Calculated properties

[MACE-MPA-0+D3(BJ) (machine-learned potential)] beta-tin nitride [P63/m, #176]: elastic stiffness constant C44 = 26.59 GPa
[rev-vdW-DF2] moncheite (platinum ditelluride) (remark: without LO-TO splitting): maximum zone-center phonon frequency (no LO-TO splitting) = 164 cm-1
[DFT (PBE)] Y2BiSbO7 [Imma], +5.4% shear strain between [001] and [010] (remark: doubtful): orientationally averaged effective hole mass (harmonic average) = 1.718 m_e
[RPBE] ordered Cd0.5Zn0.5S [P-4m2, #115], -1% (110) biaxial strain: atomic volume = 24.0 Å^3/atom